Formula & Symmetry & Case & Theory & Remark & Result \\
\hline
TlGa3O6(100) slab & Cm, #8 & - & r²SCAN & may be polar & surface formation energy 0.54 J/m2 \\
Re5NiOs4 & Pmma & - & r2SCAN, with independent particles & - & k_film(365 nm) 3.99; refractive index n of the film at 365 nm 4.06 \\
ErCoB4 & Cmmm, #65 & - & r²SCAN & - & density ρ 8.05 g/cm3; energy relative to competing phases -50 meV per atom; density of states at the Fermi level 0.22 per eV per atom \\
Be2(BO3)(OH)·H2O & P1 & - & r²SCAN & - & average volume per atom 8.2 A^3/atom \\
La2Rh2O7 & Fd-3m, #227 & - & r²SCAN & - & largest site-resolved magnetic moment 0.54 μ_B; saturation magnetization 0.16 T; abs(P(E_F)) 99 %; energy gain of the FM state over the most stable alternative spin configuration 6 meV per magnetic atom \\
CdBe3Te4 & I-42m & carriers: holes & full matrix elements in PBEsol, on HSE06's bands & - & hole mobility calculated with full matrix elements 380 cm²/Vs \\
Sn6SiO8 & P63mc, #186 & - & r²SCAN & - & calculated E_g^dir 2.09 eV \\
CuTiO3 & P-1, #2 & temperature: 300 & Boltzmann equation in PET-OMat, on a structure that the potential relaxed and DFT didn't & - & MLIP-BTE ⟨κ_lat⟩ at 300 K 8.44 W/m-K; MLIP-BTE average κ_lat at 300 K with no isotope scattering 8.48 W/m-K; average phonon broadening relative to mode frequency at 300 K from the BTE with a machine-learning force field 3.23 %; coherence (tunnelling) conductivity normalised to total κ_L at 300 K (BTE, MLIP force constants) 5.90 %; four-phonon scattering rate normalized to the total rate for heat-carrying phonons at 300 K (BTE with MLP force constants) 5.6 %; MLIP-BTE mean free path Λ_50 at 50% thermal conductivity accumulation at 300 K 47.4 nm \\